Task: estimate the HSE06 result for Pd2AlSn3 (Pn-3m, #224).
Answer: mean atomic volume 21.1 Å³ per atom